Computed values

Mn₇O₈ (manganese oxide) (space group P-42m); r²SCAN+U; max. atomic moment: 4.01 μ_B; volume magnetization μ0M: 0.17 T; energy by which FM order is favored over the best competing order: -95.5 meV per magnetic atom
YFe₄B (yttrium iron boride) (space group P6/mmm); r²SCAN; max. atomic moment: 2.80 μ_B; volume magnetization μ0M: 1.24 T; absolute DOS spin polarization at EF: 6 %; energy by which FM order is favored over the best competing order: 24 meV per magnetic atom
TlFeO₂ (thallium iron oxide) (space group Ima2), transition: Néel; r²SCAN+U fit to orders; Curie-Weiss temperature from energy mapping: -1284 K; magnon bandwidth W from a fit to the energies of magnetic configurations: 124 meV; magnon speed from a fit to the energies of magnetic configurations: 39.8 km/s
Ti2VC3 (space group I4/mmm); GGA-PBE; ρ: 5.19 g/cc; energy above the convex hull of competing phases: 37 meV per atom; energy of cohesion: 7.28 eV per atom; D(EF): 0.36 per eV per atom
Ba2Hf2O5Cl2 (space group I4/mmm); optB86b-vdW; net spin moment: 0.00 Bohr magnetons per atom
AlSi₄C₄N (space group I-4); r²SCANh; cell volume per atom: 10.3 Å³ per atom
palladous chloride (PdCl₂) (space group C2/m); HSE; calculated smallest direct gap: 2.68 eV
CdCl2-type NiCl2 (space group R-3m), element: Ni; r²SCAN+U+V; average U value from linear response theory with r²SCAN: 5.09 eV; mean linear-response V (metal–ligand, r2SCAN): 0.02 eV
TlCr₅Se₈ (thallium chromium selenide) (space group C2/m); r²SCAN; ΔEf: -0.82 eV per atom
Ca₂BiVO₆ (calcium bismuth vanadium oxide) (space group Cmc2₁); HSE; calculated smallest direct gap: 4.13 eV
KCeZn₄Ge₄ (potassium cerium zinc germanide) (space group Cmmm); GGA-PBE; cell volume per atom: 20.4 Å³ per atom
Li₄BO₂I₃ (space group C2); GGA-PBE; cell volume per atom: 25.2 Å³ per atom